Q: What does r²SCAN give for Ga₄PdIr₃Ca₂ (space group P4̄m2)?
A: The bulk modulus B_0 is 126 GPa.

Q: What does r²SCAN give for Ga₄NiLu (space group Cmcm)?
A: The bulk modulus B_0 is 103 GPa.

Task: estimate the r²SCAN result for Ni₂La (space group P6/mmm).
Answer: bulk modulus B_0 92 GPa

Task: estimate the r²SCAN result for YbTi2Al20 (space group Fd-3m).
Answer: bulk modulus B_0 93 GPa

Task: estimate the r²SCAN result for Rh₂FeMo (space group I4/mmm).
Answer: bulk modulus B_0 249 GPa

Q: What does r²SCAN give for ZnPtPdHf (space group I4̄m2)?
A: The bulk modulus B_0 is 184 GPa.

Task: estimate the r²SCAN result for PtPd₃Ca₂Ge₄ (space group P4̄m2).
Answer: bulk modulus B_0 102 GPa

Q: What does r²SCAN give for Sc₄Si₂C (space group C2/m)?
A: The bulk modulus B_0 is 102 GPa.

Q: What does r²SCAN give for ZnTa₄B (space group P4/mcc)?
A: The bulk modulus B_0 is 215 GPa.

Task: estimate the r²SCAN result for AuIr₄La₈ (space group R3̄m).
Answer: bulk modulus B_0 34 GPa

Q: What does r²SCAN give for InNb₁₅ (space group Pm3̄m)?
A: The bulk modulus B_0 is 168 GPa.

Task: estimate the r²SCAN result for Zr2NiPt (space group P21/m).
Answer: bulk modulus B_0 162 GPa

Q: What does r²SCAN give for AlNaSe₂ (space group I4/mcm)?
A: The bulk modulus B_0 is 32 GPa.

Q: What does r²SCAN give for RbZn₂BO₃Cl₂ (space group R32)?
A: The bulk modulus B_0 is 35 GPa.

Q: What does r²SCAN give for Sn₂Pd₆Te (space group P6̄2m)?
A: The bulk modulus B_0 is 135 GPa.

Task: estimate the r2SCAN+rVV10 result for Hf₃Te₄ (space group P6₃/m).
Answer: bulk modulus B_0 56 GPa

Q: What does r2SCAN+U give for Mg7Mn5O12 (space group P3m1)?
A: The bulk modulus B_0 is 163 GPa.

Task: estimate the r2SCAN+U result for Mn2NbV3O12 (space group P1).
Answer: bulk modulus B_0 95 GPa

Q: What does r²SCAN give for GaPd₂Tb (space group Pnma)?
A: The bulk modulus B_0 is 119 GPa.

Task: estimate the r²SCAN result for Ru₄MnTi₃ (space group P4/mmm).
Answer: bulk modulus B_0 215 GPa

Task: estimate the r²SCAN result for SrAgZn2 (space group R3m).
Answer: bulk modulus B_0 46 GPa

Q: What does r²SCAN give for Ni₆YSi₄ (space group P6̄m2)?
A: The bulk modulus B_0 is 186 GPa.

Q: What does r2SCAN+rVV10 give for C₁₁H₉ClCuN₉ (space group P2₁/m)?
A: The bulk modulus B_0 is 18 GPa.

Task: estimate the r²SCAN result for SnAg₃ (space group I4/mmm).
Answer: bulk modulus B_0 87 GPa